* MnO(OH) in Pc: r2SCAN meta-GGA E_form -1.68 eV per atom; vs experiment: MnO(OH) (monoclinic, P21/c): formation enthalpy = -577 kJ/mol, or -1.5 eV/atom (298 K)